Calculated properties

rev-vdW-DF2 with spin-orbit coupling run on antiparallel AbC AccA stacking of a GaSe-prototype InS layer on a SnSe2 layer, sites lettered from the bottom, anions in capitals, strained to a common lattice (remark: not checked against measurements) finished: energy of the valence band top at the Gamma point measured from the vacuum level above = -6.144 eV, VBM weight on layer 1 from the bottom = 100 %, VBM weight on layer 2 from the bottom = 0.00 %, M-valley conduction band edge E_c relative to the vacuum level on the upper side = -5.459 eV, fraction of the CBM state localized on layer 1 from the bottom = 96 %, fraction of the CBM state localized on layer 2 from the bottom = 4 %
harmonic transition-state theory on optB88-vdW//rev-vdW-DF2 run on elementary step *SiHCl3 → *SiHCl2 + *Cl on Si-terminated C54-TiSi2(111) in the presence of 8.8 preadsorbed CH3 per nm², 1.36 nm² cell (remark: the same calculation in rev-vdW-DF2 missed its lab check on clean surfaces' barriers; the surface itself rearranges; the layer rearranges into a higher form than its reference, and a lower one may exist; may include a further rebuilding of the surface; a lower path may have been missed; may be too fast, as any rise to the separated fragments isn't counted) finished: log10(k_f/s⁻¹) at 200 °C = -11.6, log10(k_f/s⁻¹) at 300 °C = -7.4, log10(k_f/s⁻¹) at 400 °C = -4.5, log10(reaction probability per collision from the gas) at 300 °C, site blocking by the layer ignored = -19.4
harmonic transition-state theory on r2SCAN+rVV10//rev-vdW-DF2 run on reaction Al(N(CH3)3)* → Al* + N(CH3)3* on Al-terminated D023-ZrAl3(110) (remark: the same calculation in rev-vdW-DF2 missed its lab check on barriers) finished: log10(k_f/s⁻¹) at 200 °C = 7.6, log10(k_f/s⁻¹) at 300 °C = 8.6, log10(k_f/s⁻¹) at 400 °C = 9.3, base-10 logarithm of the per-site reverse rate constant in s⁻¹ at 300 °C and unit coverages = 6.3
RPBE run on B adatom on W(211) (remark: the same calculation in r2SCAN+rVV10 missed its lab check on barriers) finished: activation energy for adatom hopping along the easiest direction = 0.959 eV
ωB97M-V/C-PCM//B3LYP-D4 run on aqueous cleavage of the Si-Si bond of SiH(NH2)2-SiH3 (a cluster model of silicon-rich nitride) by water, 3 further explicit waters, in pure water, associative path (remark: this method missed its lab check; the change with temperature is unreliable) finished: per-bond log10 TST rate (rate in s⁻¹) in water alone at T = 80 °C = -0.2, per-bond log10 TST rate (rate in s⁻¹) in water alone at T = 160 °C = 0.7
PBEsol on HSE06 geometries run on hexagonal La2O3, Ni-for-La substitution, charge 0, spin 3/2, about C3v symmetry, nucleus: Ni with 4 O at 1.86 to 1.94 Å, part of the defect and with the most spin (remark: transition-metal guests' couplings missed their lab check; much of the isotropic part may be the PAW potential's error; the orbital term is left out, and may be large) finished: A_iso(⁶¹Ni) = 29.8 MHz
HSE06 on r2SCAN+rVV10 geometries run on antipolar orthorhombic (Pbca) ZrO2 with Se on 6.25% of the anion sites, stress-free, Zr32O60Se4 cell (remark: not checked against measurements) finished: total energy relative to the ferroelectric orthorhombic phase (Pca21) = 5.1 meV per formula unit
HSE06 run on AlN, Li-Zn pair (Li_Al–Zn_Al), charge 0, spin 3/2, about Cs symmetry, nucleus: Zn with 4 N at 1.98 to 2.04 Å, part of the defect, 3.78 Å from the atom with the most spin (remark: the isotropic part lacks core polarization) finished: ⁶⁷Zn HFC tensor eigenvalue of least magnitude = -6.50 MHz, zinc-67 hyperfine interaction along the principal axis of intermediate coupling strength = -12.9 MHz, principal component of A(⁶⁷Zn) with the largest absolute value = -13.6 MHz
r2SCAN run on gallium interstitial in amorphous Ta4N, relaxed from the largest voids, mean over sites (remark: this method missed its lab check; a learned potential made the glass; single hops understate the barrier to diffusion) finished: migration barrier of the lowest-energy single hop, relative to its starting site = 2.16 eV, E_sol at the saddle point of the easiest hop, referenced to bulk Ga = 1.45 eV
rev-vdW-DF2 run on surface reaction Al(C2H5)3* → Al(C2H5)2* + C2H5* on η2 CuAl(001) (Al/Cu termination, b < c < a setting) (remark: this method puts whole depositions too far uphill) finished: reaction energy for separately adsorbed reactants and products = -0.40 eV
transition-state theory on r2SCAN+rVV10 run on GaN(10-10) surface terminated by one NH2 per top-layer Ga and one H per top-layer N, reaction N-GaMe2* + NH2 → N-GaMe(NH2)* + Me (ligand's substitution by a radical; following N-H* + GaMe3 → N-GaMe2* + CH4; the grafted Ga is bonded to one N and one NH2 of the surface), 0.99 nm² cell (remark: not checked against measurements) finished: log10 of the number of barrier crossings per second per free site from the gas at 1 Torr, 100 °C = -7.3, log10 of the number of barrier crossings per second per free site from the gas at 1 Torr, 200 °C = -5.2, log10 of the number of barrier crossings per second per free site from the gas at 1 Torr, 300 °C = -3.9, log10 of the number of barrier crossings per second per free site from the gas at 1 Torr, 400 °C = -2.9, log10 of the rate constant in s⁻¹ from the adsorbed state at 100 °C = -0.8, log10 of the rate constant in s⁻¹ from the adsorbed state at 200 °C = 1.7
harmonic transition-state theory on rev-vdW-DF2 run on O2* ⟶ 2 O* on NiAl(100) with Al termination (remark: this method missed its lab check on barriers; the path may rise further; it probably has a faster way to split; only an estimate, as no saddle converged) finished: log10(k_f/s⁻¹) at 200 °C = 12.3, log10(k_f/s⁻¹) at 300 °C = 12.3, log10(k_f/s⁻¹) at 400 °C = 12.3, base-10 logarithm of the per-site reverse rate constant in s⁻¹ at 300 °C and unit coverages = -27.0, log10 of the reaction probability per gas-surface collision at 300 °C = 0.0